First-principles data

Q: What does r2SCAN, harmonic give for Nb2Sn [Cmcm, No. 63] (element: Sn)?
A: The 1D u_rms(Sn) at 298 K (r2SCAN) is 0.066 angstrom.